Computed values

Formula	Symmetry	Method	Cell volume per atom [Å3/atom]
hafnium nickel germanide HfNi₆Ge	P6̄m2, No. 187	r2SCAN+rVV10	11.7